First-principles data

compound & symmetry & system & method & remark & resistivity times mean free path, ρλ (along c) [10⁻¹⁶ Ω m²] \\
\hline
tetragonal MgLa$_{2}$O$_{2}$ & #139 & - & DFT-PBEsol & doubtful & 32.85 \\
Lu2RuAgC & P4/mmm & on the lattice of La2RuAgC & DFT-PBEsol & - & 9.981 \\
Sc3Pd2Ni & P4/mmm & - & DFT-PBEsol & - & 8.759 \\
tetragonal Ga$_{4}$LaSr & #119 & - & DFT-r2SCAN & - & 26.63 \\
tetragonal GaCuZr$_{4}$ & #97 & - & DFT-r2SCAN & - & 21.30 \\
tetragonal Al$_{2}$Ni$_{3}$Ta & #123 & on the lattice of TaIr3Al2 & DFT-PBEsol & - & 10.06 \\
trigonal Lu$_{3}$As$_{2}$S & #164 & on the lattice of Sc3As2S & DFT-PBEsol & - & 24.41 \\
hexagonal AgPdLa$_{2}$Ge$_{2}$ & #187 & - & DFT-r2SCAN & - & 236.3 \\
hexagonal NbHfN$_{2}$ & #187 & 1 + 1 superlattice & DFT-r2SCAN & - & 8.705 \\
tetragonal InZrHf$_{2}$C & #123 & on the lattice of Hf2TiInC & DFT-PBEsol & - & 25.87 \\
tetragonal SrPt$_{2}$GeAl & #119 & - & DFT-r2SCAN & - & 33.81 \\
tetragonal ZnCoY$_{2}$C & #123 & - & DFT-r2SCAN & - & 8.363 \\
tetragonal SnInCu$_{2}$Ba & #119 & - & DFT-r2SCAN & - & 25.40 \\
tetragonal TaMgGe & #129 & - & DFT-PBEsol & - & 83.13 \\
SrPd2GeP & I4mm & - & DFT-r2SCAN & - & 10.90 \\
tetragonal Ag$_{2}$SrGe$_{2}$ & #139 & on the lattice of SrNi2Ge2 & DFT-r2SCAN & - & 12.21 \\